Computed values

Ti3Ta3Ru4Cu2 in P-3m1 (+2.4% biaxial strain in the (0001) plane) was studied in PET-OMAD-S (machine-learned potential), where its strain energy per atom equals 15.97 meV atom⁻¹ and its direction-averaged in-plane stress σ_ip (positive for tension) equals 7.152 GPa. Within PET-OMAD-S (machine-learned potential), Mo₂NbW in Pm (+1% biaxial strain in the (001) plane) is found to have a strain energy per atom of 3.242 meV atom⁻¹ and a direction-averaged in-plane stress σ_ip (positive for tension) of 3.262 GPa. GaIn₂P₃ in Imm2 (-2.4% uniaxial strain along [001]) was studied in DFT (LDA), where its strain energy per atom equals 2.962 meV atom⁻¹ and its uniaxial normal stress (compression negative) equals -1.659 GPa. Within CHGNet 0.3.0 (machine-learned potential), Hf3NbO8 in Amm2 (+2.25% biaxial strain in the (001) plane, other dimensions held) is found to have a strain energy per atom of 17.19 meV atom⁻¹ and a direction-averaged in-plane stress σ_ip (positive for tension) of 10.34 GPa. Within rev-vdW-DF2, Se₅Ta₂Te₃W₂ in P3m1 (+3% biaxial strain in the (0001) plane) is found to have a strain energy per atom of 21.97 meV atom⁻¹ and a direction-averaged in-plane stress σ_ip (positive for tension) of 4.916 GPa. Within DFT (r2SCAN), C₂SiSn in P6₃mc (-2.4% biaxial strain in the (0001) plane) is found to have a strain energy per atom of 21.42 meV atom⁻¹ and a direction-averaged in-plane stress σ_ip (positive for tension) of -11.31 GPa. Within rev-vdW-DF2, potassium palladium(II) chloride in P4/mmm (-0.75% biaxial strain in the (001) plane) is found to have a strain energy per atom of 0.187 meV atom⁻¹ and a direction-averaged in-plane stress σ_ip (positive for tension) of -0.287 GPa. Within PET-OMAD-S (machine-learned potential), O₆PbSrTi₂ in P4/mmm (+2.4% biaxial strain in the (001) plane, other dimensions held) is found to have a strain energy per atom of 16.73 meV atom⁻¹ and a direction-averaged in-plane stress σ_ip (positive for tension) of 8.852 GPa.